scheelite-type ScVO4 (I41/a), Cd substituting for V, 1 in 4 / DFT (LDA) / net spin moment of the cell 1 μB / largest spin moment on one atom 0.700 μB
Cd$_2$SnSiAs$_4$ (I$\bar{4}$, no. 82), Ta at the Sn position (TaSn), site fraction 1/4 / LAK / net spin moment of the cell 1 μB / largest spin moment on one atom 0.667 μB